DFT results

## tetragonal Ti2PbSrO6 in #107
MACE-MPA-0 (machine-learned potential) results
remark: without LO-TO splitting
highest optical phonon frequency at Γ: 793 cm-1

## WNi2Al in Fm-3m
PET-OMAD-S (machine-learned potential) results
remark: without LO-TO splitting
highest optical phonon frequency at Γ: 303 cm-1

## marcasite-type FeSe2 in Pnnm, -1% biaxial strain in the (010) plane
PBE results
remark: without LO-TO splitting
highest optical phonon frequency at Γ: 322 cm-1

## hexagonal SbI3 (antimony(III) iodide) in #173
rev-vdW-DF2 results
remark: without LO-TO splitting
highest optical phonon frequency at Γ: 152 cm-1
expt.: SbI3 (R-3): highest zone-centre phonon 177 cm⁻¹ (powder, Au mode, dispersed in Nujol, infrared absorption)